With PBE0-D3(BJ)//ωB97X-D3(BJ), we obtain for the gas-phase oxidative addition RhCl3 + H2 → RhH2Cl3 (remark: the same calculation in ωB97M-V missed its lab check on transition metals' reaction enthalpies; a ground state's spin is unsure; a species has a lower, rearranged form; the bond is only partly broken in the product) a reaction enthalpy at 298 K of -14.2 kJ/mol.
Calculations on gaseous BiCl with ωB97M-V//PBE0-D3(BJ) (remark: spin-orbit coupling is treated only roughly) yield a ground-state spin multiplicity of 3.
With r2SCAN meta-GGA, we obtain for an O atom (bonded to 2 Ga and 1 Zn; 3.63 Å from the defect) at an O vacancy holding one H (charge -1; as H on metal; the missing O was bonded to 2 In, 1 Ga and 1 Zn; nearest metals In at 1.9 Å, Ga at 1.9 Å, Zn at 2.0 Å, In at 2.7 Å and Ga at 3.6 Å) in amorphous InGaZnO₄ cooled from the melt at 270 K/ps (remark: not checked against measurements; a learned potential made the glass; it may ionize in a larger cell; metals trap two of the electrons, and in HSE06 such forms are almost never as stable as charge +1; without the cell's charged background, about 0.2 eV higher per unit of positive charge; with the core hole its sign may differ) an initial-state O 1s binding-energy shift (relative to its element's mean in the defect-free film) of 0.13 eV and an initial-state O 1s binding-energy shift (relative to the same atom without the defect) of -0.13 eV.
With B2GP-PLYP-D3(BJ)//ωB97X-D3(BJ), we obtain for the gas-phase dissociation TiCl3(OSiH3) → TiCl2(OSiH3) + Cl (remark: not checked against measurements) a bond dissociation energy at 0 K of 4.11 eV.
Calculations on wurtzite Al0.67Sc0.33N with Zn on 18.8% of the cation sites and compensating vacancies on 6.25% of the N sites (stress-free, one quasi-random Al23Sc16Zn9N45 cell) with DFT-LDA yield a longitudinal sound speed along c at open circuit of 7.19 km/s.
With r2SCAN meta-GGA, we obtain for a Ga atom (with a share of the trapped electrons; neighbours O at 1.90, 2.01 and 2.06 Å; nearest metal Zn at 2.57 Å; 1.47 Å from the defect) at an O vacancy (charge 0; the missing O was bonded to 1 Ga and 2 Zn; nearest metals Ga at 1.5 Å, Zn at 1.6 Å, Zn at 2.0 Å, Ga at 3.1 Å and Zn at 3.6 Å) in amorphous Ga-Zn oxide (Ga:Zn = 1:2) (remark: such values missed their lab check; a learned potential made the glass) a quadrupole coupling C_Q of ⁷¹Ga of -29.6 MHz and a field-gradient asymmetry η of 0.11.
With B2GP-PLYP-D3(BJ)//ωB97X-D3(BJ), we obtain for the gas-phase dissociation In(allyl)3 → In(allyl)2 + allyl (remark: not checked against measurements) a bond dissociation energy at 0 K of 1.90 eV.
Calculations on the gas-phase dissociative electron attachment e⁻ + ZnCl(NMe2) → Zn(NMe2) + Cl⁻ with B2GP-PLYP-D3(BJ)//ωB97X-D3(BJ) (remark: not checked against measurements) yield a thermochemical threshold energy at 0 K of 1.02 eV.